- AuIn$_{2}$Sn$_{2}$Sb [R-3m, rhombohedral]: PBEsol mean density of states in a window of roughly ±0.2 eV centred on E$_{F}$ 0.398 states/eV per atom
- NbVS$_{5}$ [P2$_{1}$/m, monoclinic]: r2SCAN+D3(BJ) volume 18.4 Å3/atom
- A15 Nb$_{3}$Au, Zn$_{\mathrm{Nb}}$ center, 1 in 24: PBEsol substitutional energy 0.29 eV
- cubic NaO$_{3}$Cl(001) slab, 9.9 Å film: r2SCAN+D3(BJ) CBM depth below vacuum 0.96 eV